Computed values

Sr$_2$B$_3$C$_{12}$PN$_3$ (space group P321) by r²SCAN → volume per atom 12 Å³ per atom
ScAgSe$_2$ (space group I4$_1$/amd) by r²SCAN → volume per atom 22 Å³ per atom
MoW$_3$ (space group Pm-3n) by r2SCAN+rVV10 → volume per atom 16 Å³ per atom
stranskiite (CuZn$_2$As$_2$O$_8$) by r2SCAN+U (remark: without scattering by spins) → a-axis lattice thermal conductivity κ$_{lat}$ at room temperature (r2SCAN+U, phonon BTE) 7.30 W/(m K), b-axis κ$_L$ at room temperature from the phonon BTE with r2SCAN+U 6.07 W/(m K), κ$_{ph}$ ∥ c (300 K, BTE, r2SCAN with Hubbard U) 4.53 W/(m K), lattice thermal conductivity along the most conductive direction at room temperature (BTE, r2SCAN+U) 7.60 W/(m K), κ$_l$,avg (300 K, isotopically pure, BTE, r²SCAN+U) 5.84 W/(m K)
Sn$_2$As$_3$P (space group Imm2), temperature: 900, bands: hse06, carriers: holes, doping: 19 by AMSET without the carriers' screening of phonons (r2SCAN's bands fitted to HSE06's, with spin-orbit coupling) → polar optical phonon scattering rate of holes in the pure crystal at 900 K 35.3 per ps, Seebeck coefficient calculated with AMSET at 900 K and a hole concentration of 10¹⁹ cm⁻³ 478 μV/K
zircon (ZrSiO$_4$) by DD-RSH-CAM with spin-orbit coupling → calculated band gap 8.0 eV; vs measured: band gap = 6.5 eV (body-centred tetragonal, approximate)
KLaCd2Te4 (space group P-3m1) by r2SCAN+rVV10 → net spin moment 0.0 Bohr magnetons per atom
Ag2BeGeO4 (space group I-4) by r²SCAN → volume per atom 12 Å³ per atom
GaNi$_2$RbO$_6$ (space group C2/m), temperature: 300, mass of: Ga, mass: 58.9 by Boltzmann equation in r2SCAN+U, with Ga's mass set to 58.9 → relative coherence contribution to the lattice thermal conductivity at room temperature (BTE, r2SCAN+U, mass of one element modified) 1.49 %, τ$_{4ph}$⁻¹/τ$_{tot}$⁻¹ of heat-carrying modes (300 K, BTE, r²SCAN+U, modified mass for one element) 8.1 %, Λ$_{50}$ at room temperature (phonon BTE, r2SCAN+U, mass of one element changed) 23.4 nm, a-axis lattice thermal conductivity at room temperature (BTE, r2SCAN+U, atomic mass of one element modified) 20.40 W/(m K), lattice thermal conductivity along the b axis at room temperature (BTE, r2SCAN+U) with the atomic mass of one element modified 20.92 W/(m K), κ$_{ph}$ ∥ c (300 K, phonon BTE, r2SCAN+U, mass of one atomic species changed) 2.89 W/(m K)
Pt$_2$PdP$_6$ (space group P2$_1$/c), wavelength: 630, thickness: 600, diameter: 10, bias: 0.5, gap: HSE06, bands: semilocal by HSE06, with r2SCAN's spin-orbit correction → calculated absorber energy bandgap (E$_g$) in the photodiode 1.10 eV
Be2AlVO6 (space group C2) by GW (G₀W₀@r2SCAN) → calculated band gap 3.4 eV
orthorhombic beryllium silicon nitride (space group Pna2$_1$), temperature: 300, grain: 20 by r²SCAN → κ$_L$ along the highest-κ direction at room temperature (r2SCAN, BTE) 147.99 W/(m K), isotropic average of the lattice thermal conductivity tensor at room temperature without isotopic disorder (phonon Boltzmann equation, r2SCAN meta-GGA) 150.08 W/(m K), four-phonon contribution to the total scattering rate of heat-carrying phonons at room temperature (BTE, r2SCAN) 1.7 %, thermal-conductivity-weighted median phonon mean free path at room temperature from r2SCAN BTE calculations 199.0 nm, r2SCAN phonon thermal conductivity in the a direction at room temperature from Boltzmann transport theory 145.43 W/(m K), lattice thermal conductivity along the b axis at room temperature (BTE, r2SCAN) 140.44 W/(m K)
calcite LuBO3 (space group R-3c), (10-14) surface by r²SCAN → E$_{vac}$ − E$_{VBM}$ 6.5 eV
TiScN$_2$ (space group C2/m) by r²SCAN → G-modulus 190 GPa, E 456 GPa
Al$_5$InSc$_2$ (space group P4/mmm) by r²SCAN → G-modulus 69 GPa, E 165 GPa
SiB2C4SOClF27 (space group P1), (010) surface by r2SCAN+D4 → surface energy γ 0.1 J m-2
MoWS$_4$ (space group P-6m2) by r2SCAN+rVV10 → bulk modulus B 59 GPa
Cu3SeS2 (space group Cmc21), start: r²SCAN by G₀W₀@r2SCAN → hot-hole lifetime at 2 eV (G0W0) 2.2 fs, hot-hole inelastic mean free path λ$_h$ at 2 eV from one-shot GW 0.4 nm, electron IMFP at 5 eV (G0W0) 3.6 nm
tolbachite (copper(II) chloride) by r²SCAN → G-modulus 9 GPa, E 21 GPa
tantalum carbide (TaC) (space group R-3m) by r²SCAN → enthalpy of formation -0.7 eV atom⁻¹; vs measured: TaC (phase not stated): formation enthalpy = -144.1 kJ/mol (single crystal, 298.15 K, extrapolated to x = 1 from TaC_x data, oxygen bomb calorimetry)
Pt2SnS3 (space group Pnma), temperature: 300 by Boltzmann equation in PET-MAD, on a structure that the potential relaxed and DFT didn't → relative weight of the Wigner coherence term in κ$_{lat}$ at room temperature (BTE with an ML interatomic potential) 0.81 %, 4ph share of the total scattering rate of heat-carrying phonons at room temperature (phonon BTE with an ML potential) 3.2 %, Λ$_{50}$ at room temperature (phonon BTE, MLIP) 70.4 nm, MLIP lattice thermal conductivity in the a direction at room temperature from the phonon BTE 5.88 W/(m K), lattice thermal conductivity along the b axis at room temperature from the Boltzmann transport equation with a machine-learning potential 16.26 W/(m K), lattice thermal conductivity along [001] at room temperature obtained by solving the BTE with MLIP force constants 6.71 W/(m K)
LiIn2PTe2 (space group I-4m2), temperature: 300 by r2SCAN+rVV10 → κ$_L$ along c at room temperature (r2SCAN-BTE) 3.26 W/(m K)
PbSi$_2$O$_6$ (space group C2/c) by r2SCAN+rVV10 → net spin moment 0.0 Bohr magnetons per atom
1T-platinum disulfide, carriers: electrons by PBEsol, with HSE06's band energies → electron mobility μ$_e$ along the most favorable axis, from full electron–phonon matrix elements 380 cm2/V·s, basal-plane electron mobility (tetragonal, trigonal or hexagonal crystal) 380 cm2/V·s, mobility of electrons along the unique axis c of a uniaxial crystal 340 cm2/V·s, μ(m*$_{DOS}$/m$_0$)^(3/2) for electrons 690 cm2/V·s, momentum relaxation time τ$_m$ of electrons 78 fs, thermopower magnitude at an electron density of 10¹⁸ cm⁻³ from the same model 470 μV/K